Task: estimate the DFT-HSE06 result for BaSnO2 (Pmmn).
Answer: calculated band gap 2.2 eV

Task: estimate the DFT-r2SCAN result for the (110) surface of YAl (Pm-3m) (12.6 Å film).
Answer: calculated band gap 0.0 eV